First-principles data

formula, symmetry, theory, result
NiSr2TeO6, P2_1/c, r²SCAN+U, mean atoms-in-molecules (AIM) basin volume for Sr 15.6 Å³; mean atoms-in-molecules (AIM) basin volume for Ni 8.7 Å³; mean atoms-in-molecules (AIM) basin volume for Te 8.2 Å³; mean atoms-in-molecules (AIM) basin volume for O 12.7 Å³
CuPbTe2O7, Pbcm, r²SCAN+U, mean atoms-in-molecules (AIM) basin volume for Pb 21.7 Å³; mean atoms-in-molecules (AIM) basin volume for Cu 10.2 Å³; mean atoms-in-molecules (AIM) basin volume for Te 13.0 Å³; mean atoms-in-molecules (AIM) basin volume for O 13.2 Å³
U3MnLi4Se8, R-3m, r²SCAN, mean atoms-in-molecules (AIM) basin volume for Li 4.1 Å³; mean atoms-in-molecules (AIM) basin volume for Mn 13.4 Å³; mean atoms-in-molecules (AIM) basin volume for U 21.4 Å³; mean atoms-in-molecules (AIM) basin volume for Se 34.9 Å³
Al3InAu4La2, P-4m2, r²SCAN, mean atoms-in-molecules (AIM) basin volume for La 22.7 Å³; mean atoms-in-molecules (AIM) basin volume for Au 30.3 Å³; mean atoms-in-molecules (AIM) basin volume for In 20.1 Å³; mean atoms-in-molecules (AIM) basin volume for Al 9.9 Å³
MnMg3O4, Pmmm, r²SCAN+U, mean atoms-in-molecules (AIM) basin volume for Mg 4.6 Å³; mean atoms-in-molecules (AIM) basin volume for Mn 9.1 Å³; mean atoms-in-molecules (AIM) basin volume for O 13.8 Å³
TlFr4Br5, I4, r²SCAN+rVV10, mean atoms-in-molecules (AIM) basin volume for Fr 45.8 Å³; mean atoms-in-molecules (AIM) basin volume for Tl 36.9 Å³; mean atoms-in-molecules (AIM) basin volume for Br 46.5 Å³
Ni8GeP2, Immm, r²SCAN, mean atoms-in-molecules (AIM) basin volume for Ni 10.3 Å³; mean atoms-in-molecules (AIM) basin volume for Ge 12.4 Å³; mean atoms-in-molecules (AIM) basin volume for P 12.7 Å³
C5H12N2O3, P2/c, r²SCAN+rVV10, mean atoms-in-molecules (AIM) basin volume for C 6.7 Å³; mean atoms-in-molecules (AIM) basin volume for H 5.4 Å³; mean atoms-in-molecules (AIM) basin volume for O 14.1 Å³; mean atoms-in-molecules (AIM) basin volume for N 17.6 Å³
In2PdSc, I4/mmm, r²SCAN, mean atoms-in-molecules (AIM) basin volume for Sc 11.9 Å³; mean atoms-in-molecules (AIM) basin volume for Pd 21.2 Å³; mean atoms-in-molecules (AIM) basin volume for In 23.8 Å³
Hg2PaF7, Cc, r²SCAN+rVV10, mean atoms-in-molecules (AIM) basin volume for Hg 23.3 Å³; mean atoms-in-molecules (AIM) basin volume for Pa 13.9 Å³; mean atoms-in-molecules (AIM) basin volume for F 13.5 Å³
Ag6Cu, C2/m, r²SCAN, mean atoms-in-molecules (AIM) basin volume for Cu 13.2 Å³; mean atoms-in-molecules (AIM) basin volume for Ag 17.0 Å³
LiPuCl5, C2/c, r²SCAN+U, mean atoms-in-molecules (AIM) basin volume for Li 3.8 Å³; mean atoms-in-molecules (AIM) basin volume for Pu 18.2 Å³; mean atoms-in-molecules (AIM) basin volume for Cl 35.5 Å³
In2Sc, I4_1/amd, r²SCAN, mean atoms-in-molecules (AIM) basin volume for Sc 13.4 Å³; mean atoms-in-molecules (AIM) basin volume for In 27.2 Å³
AuAsS4, P-1, r²SCAN+rVV10, mean atoms-in-molecules (AIM) basin volume for Au 24.4 Å³; mean atoms-in-molecules (AIM) basin volume for As 14.8 Å³; mean atoms-in-molecules (AIM) basin volume for S 29.0 Å³
Sr2CuAu3Zn4, P-4m2, r²SCAN, mean atoms-in-molecules (AIM) basin volume for Sr 19.1 Å³; mean atoms-in-molecules (AIM) basin volume for Cu 18.6 Å³; mean atoms-in-molecules (AIM) basin volume for Au 28.2 Å³; mean atoms-in-molecules (AIM) basin volume for Zn 16.3 Å³
NiCu2Si, I-4m2, r²SCAN, mean atoms-in-molecules (AIM) basin volume for Cu 10.6 Å³; mean atoms-in-molecules (AIM) basin volume for Ni 11.1 Å³; mean atoms-in-molecules (AIM) basin volume for Si 12.3 Å³
Ga2Cu5Ba, Immm, r²SCAN, mean atoms-in-molecules (AIM) basin volume for Ba 24.2 Å³; mean atoms-in-molecules (AIM) basin volume for Cu 15.7 Å³; mean atoms-in-molecules (AIM) basin volume for Ga 17.4 Å³
Nd2LiSi2, P4/mbm, r²SCAN, mean atoms-in-molecules (AIM) basin volume for Li 4.2 Å³; mean atoms-in-molecules (AIM) basin volume for Nd 25.2 Å³; mean atoms-in-molecules (AIM) basin volume for Si 32.3 Å³
Mn4YSi2, Cmmm, r²SCAN, mean atoms-in-molecules (AIM) basin volume for Y 14.9 Å³; mean atoms-in-molecules (AIM) basin volume for Mn 13.7 Å³; mean atoms-in-molecules (AIM) basin volume for Si 19.6 Å³
Ga3FeLa3Ge2, P-62m, r²SCAN, mean atoms-in-molecules (AIM) basin volume for La 22.7 Å³; mean atoms-in-molecules (AIM) basin volume for Fe 17.1 Å³; mean atoms-in-molecules (AIM) basin volume for Ga 20.9 Å³; mean atoms-in-molecules (AIM) basin volume for Ge 27.0 Å³
Al3Ga4MgLa2, P-4m2, r²SCAN, mean atoms-in-molecules (AIM) basin volume for La 24.0 Å³; mean atoms-in-molecules (AIM) basin volume for Mg 6.8 Å³; mean atoms-in-molecules (AIM) basin volume for Ga 28.8 Å³; mean atoms-in-molecules (AIM) basin volume for Al 13.5 Å³
NbO(PO4) (niobyl phosphate), Pna2_1, r²SCAN, mean atoms-in-molecules (AIM) basin volume for Nb 8.9 Å³; mean atoms-in-molecules (AIM) basin volume for P 2.8 Å³; mean atoms-in-molecules (AIM) basin volume for O 16.5 Å³
CoSn4, P4/mmm, r²SCAN, mean atoms-in-molecules (AIM) basin volume for Co 14.5 Å³; mean atoms-in-molecules (AIM) basin volume for Sn 25.4 Å³
Y3LaRb4Te8, R-3m, r²SCAN+rVV10, mean atoms-in-molecules (AIM) basin volume for Rb 29.8 Å³; mean atoms-in-molecules (AIM) basin volume for La 23.4 Å³; mean atoms-in-molecules (AIM) basin volume for Y 16.8 Å³; mean atoms-in-molecules (AIM) basin volume for Te 51.3 Å³